formula & case & functional & remark & result \\
\hline
the reaction SiH2I2* → SiHI2* + H* on Si-terminated tetragonal WSi2(112) precovered with 14.5 Si per nm² & 1.24 nm² cell & harmonic transition-state theory on optB88-vdW//rev-vdW-DF2 & the same calculation in rev-vdW-DF2 missed its lab check on clean surfaces' barriers; the surface itself rearranges; the layer rearranges into a lower form than its reference; an adsorbed state may be short-lived; the search may have missed a lower arrangement of the layer & base-10 logarithm of the forward reaction rate constant in s⁻¹ at 200 °C 9.3; base-10 logarithm of the forward reaction rate constant in s⁻¹ at 300 °C 9.8; base-10 logarithm of the forward reaction rate constant in s⁻¹ at 400 °C 10.2 \\
elementary step CH₃NH* → CH₂NH* + H* on the Si-terminated (210) surface of HfSi (cell with b < c < a) & - & harmonic transition-state theory on RPBE//rev-vdW-DF2 & - & base-10 logarithm of the forward reaction rate constant in s⁻¹ at 200 °C 3.8; base-10 logarithm of the forward reaction rate constant in s⁻¹ at 300 °C 5.4; base-10 logarithm of the forward reaction rate constant in s⁻¹ at 400 °C 6.5; log10 of the backward rate constant in site⁻¹ s⁻¹ at 300 °C and unit coverages 8.5 \\
reaction Ni(CH2CHCH2)(Cp)* → Ni(cyclo[CCHCHCHCH])(CH2CHCH2)* + H* on Al/Ni-terminated NiAl(110) precovered with 5.3 CH3 per nm² & cell cross-section 0.94 nm^2 & harmonic transition-state theory on r2SCAN+rVV10//rev-vdW-DF2 & the same calculation in rev-vdW-DF2 missed its lab check on clean surfaces' barriers; may be too fast, as any rise to the separated fragments isn't counted & base-10 logarithm of the forward reaction rate constant in s⁻¹ at 200 °C 3.9; base-10 logarithm of the forward reaction rate constant in s⁻¹ at 300 °C 5.4; base-10 logarithm of the forward reaction rate constant in s⁻¹ at 400 °C 6.5; log10 of the reactive uptake coefficient at 300 °C, excluding site blocking by the layer -5.6 \\
Hf(C5H5)(N(CH₃)₂)3* decomposition to Hf(N(CH₃)₂)3* and C5H5* on the Hf/N-terminated HfN(100) slab & - & harmonic transition-state theory on rev-vdW-DF2 & this method missed its lab check on barriers; a much lower path may exist; only an estimate, as no saddle converged & base-10 logarithm of the forward reaction rate constant in s⁻¹ at 200 °C 2.2; base-10 logarithm of the forward reaction rate constant in s⁻¹ at 300 °C 4.4; base-10 logarithm of the forward reaction rate constant in s⁻¹ at 400 °C 5.9; log10 of the backward rate constant in site⁻¹ s⁻¹ at 300 °C and unit coverages -7.3; common logarithm of the reaction probability per molecule striking the surface from the gas at 300 °C 0.0 \\
bond-breaking step SiH₂OCH(CH₃)₂* → CH₃CH(CH₃)O* + SiH₂* on C54-TiSi₂(131) (a < b < c) terminated in Si/Ti & - & harmonic transition-state theory on rev-vdW-DF2 & this method missed its lab check on barriers & base-10 logarithm of the forward reaction rate constant in s⁻¹ at 200 °C 10.8; base-10 logarithm of the forward reaction rate constant in s⁻¹ at 300 °C 11.2; base-10 logarithm of the forward reaction rate constant in s⁻¹ at 400 °C 11.5; log10 of the backward rate constant in site⁻¹ s⁻¹ at 300 °C and unit coverages 7.6 \\
the reaction Al(Me-amd)(CH3)2* → Al(CH3)2* + Me-amd* on Co(0001) & Me-amd: N,N'-dimethylacetamidinate & harmonic transition-state theory on RPBE//rev-vdW-DF2 & the reactant is unbound in this method, so this means little & base-10 logarithm of the forward reaction rate constant in s⁻¹ at 200 °C 9.7; base-10 logarithm of the forward reaction rate constant in s⁻¹ at 300 °C 10.3; base-10 logarithm of the forward reaction rate constant in s⁻¹ at 400 °C 10.7 \\
reaction H₂* → 2 H* on Cl-precovered (5.6 nm⁻²), Al-terminated RuAl(100) & cell cross-section 1.07 nm^2 & harmonic transition-state theory on optB88-vdW//rev-vdW-DF2 & the same calculation in rev-vdW-DF2 missed its lab check on clean surfaces' barriers; the search may have missed a lower arrangement of the layer & base-10 logarithm of the forward reaction rate constant in s⁻¹ at 200 °C 1.7; base-10 logarithm of the forward reaction rate constant in s⁻¹ at 300 °C 3.5; base-10 logarithm of the forward reaction rate constant in s⁻¹ at 400 °C 4.8; log10 of the backward rate constant in site⁻¹ s⁻¹ at 300 °C and unit coverages 0.4; log10 of the reactive uptake coefficient at 300 °C, excluding site blocking by the layer -9.6 \\
the reaction HCOOH* → CHOH* + O* on Mo(110) precovered with 2.3 (EtCp) per nm² & 1.75 nm² cell & harmonic transition-state theory on optB88-vdW//rev-vdW-DF2 & the same calculation in rev-vdW-DF2 missed its lab check on clean surfaces' barriers & base-10 logarithm of the forward reaction rate constant in s⁻¹ at 200 °C 6.9; base-10 logarithm of the forward reaction rate constant in s⁻¹ at 300 °C 7.9; base-10 logarithm of the forward reaction rate constant in s⁻¹ at 400 °C 8.7; log10 of the backward rate constant in site⁻¹ s⁻¹ at 300 °C and unit coverages -2.2 \\
reaction of adsorbed Ir(cod) with adsorbed O to give adsorbed Ir(cyclo[CH₂CH₂CHCHCH₂CHCHCH]) and adsorbed OH on Ir(100) & cod: 1,5-cyclooctadiene & harmonic transition-state theory on RPBE//rev-vdW-DF2 & - & log₁₀(k1/s⁻¹), forward step, per site with θ = 1 for each adsorbed reactant, T = 200 °C 0.7; log₁₀(k1/s⁻¹), forward step, per site with θ = 1 for each adsorbed reactant, T = 300 °C 2.9; log₁₀(k1/s⁻¹), forward step, per site with θ = 1 for each adsorbed reactant, T = 400 °C 4.4; log10 of the backward rate constant in site⁻¹ s⁻¹ at 300 °C and unit coverages 3.1 \\
reaction MoI₄* + SiI₃* → MoI₃* + SiI₄* on Mo/Si-terminated tetragonal MoSi₂(110) & - & harmonic transition-state theory on r2SCAN+rVV10//rev-vdW-DF2 & the same calculation in rev-vdW-DF2 missed its lab check on barriers; close to its periodic image, so may depend on the cell's size; no saddle was found on the path & log₁₀(k1/s⁻¹), forward step, per site with θ = 1 for each adsorbed reactant, T = 200 °C -1.6; log₁₀(k1/s⁻¹), forward step, per site with θ = 1 for each adsorbed reactant, T = 300 °C 1.1; log₁₀(k1/s⁻¹), forward step, per site with θ = 1 for each adsorbed reactant, T = 400 °C 3.0; log10 of the backward rate constant in site⁻¹ s⁻¹ at 300 °C and unit coverages 13.1 \\
Si₂H₆* dissociation into SiH₃SiH₂* and H* on Si-terminated Mo₃Si(110) with 5.9 preadsorbed I atoms per nm² & cell cross-section 1.35 nm^2 & harmonic transition-state theory on optB88-vdW//rev-vdW-DF2 & the same calculation in rev-vdW-DF2 missed its lab check on clean surfaces' barriers; it may split as it lands; getting through the layer probably has a higher barrier & base-10 logarithm of the forward reaction rate constant in s⁻¹ at 200 °C 4.3; base-10 logarithm of the forward reaction rate constant in s⁻¹ at 300 °C 5.4; base-10 logarithm of the forward reaction rate constant in s⁻¹ at 400 °C 6.1 \\
breakup of surface-bound HCOOH into adsorbed HCO and OH fragments on the (101̄5) face of ruthenium already carrying 5.9 C₂H₅ per square nanometer & cell cross-section 1.35 nm^2 & harmonic transition-state theory on RPBE//rev-vdW-DF2 & the layer rearranges into a higher form than its reference, and a lower one may exist; the layer has a lower arrangement that the search missed; the barrier may be too high, as the path starts above the reactants' lowest state; the search may have missed a lower arrangement of the layer; the reactant is unbound in this method, so this means little & base-10 logarithm of the forward reaction rate constant in s⁻¹ at 200 °C 2.6; base-10 logarithm of the forward reaction rate constant in s⁻¹ at 300 °C 4.2; base-10 logarithm of the forward reaction rate constant in s⁻¹ at 400 °C 5.3 \\